## Zn4GeSiO8 (I-4)
DFT (PBEsol) results
unit-cell parameter a: 7.072 angstrom
unit cell dimension c: 6.534 angstrom
density: 4.982 g/cc
average nearest-neighbor distance: 1.776 angstrom